We ran r2SCAN+rVV10 on the band of the Hf-O stretch of OH bonded to Hf (mixed with the bend of OH bonded to Hf and Si; the 2nd highest in wavenumber of 3 such; one mode per cell) at the reacting site after the step O-Hf(C5H5)(OH)2* + H2O → O-Hf(OH)3* + CpH (earlier: HfCp(NMe2)3 binds at O-H and loses NMe2 as HNMe2, then H2O replaces the grafted group's NMe2 with OH, releasing HNMe2 (twice)) on hydroxylated α-cristobalite SiO$_2$(101) (single silanols, 4.9 OH/nm²) (1.6 nm² cell) (remark: the product may have lower forms) and found that its avg. bond length (stretching bonds) is 1.981 Å and its Cartesian harmonic force constant k coupling the two atoms along their bond is 18.6 eV/Å².